Computed values

- alpha-silicon nitride, B incorporated on the N sublattice (B_N), 2a site, CN = 3 (Si), d_avg = 1.73 Å: hybrid DFT (HSE06) distance from the B atom to its nearest neighbour, Si (charge -2) 1.78 Å, displacement of the B atom from the lattice site (charge -2) 0.04 Å